Calculated properties

| Formula | Space group | System | Method | Maximum eigenvalue of the atom's 3×3 on-site Hessian block (all other atoms frozen) [eV/Å²] | on-site force constant along the intermediate principal axis (all other atoms fixed) [eV/Å²] | on-site force constant along the softest direction (all other atoms fixed) [eV/Å²] |
|---|---|---|---|---|---|---|
| 4H-SiC | P63mc | Cl on C's site, 4H polytype, charge 0, Cs symmetry, atom: the defect's Cl, with 4 Si as neighbours | DFT (r2SCAN) | 11.5 | 10.4 | 7.33 |